DFT results

PtPdIn intermetallic [C2/m] by PET-OMAD-S (machine-learned potential) -> E_form -0.5 eV per atom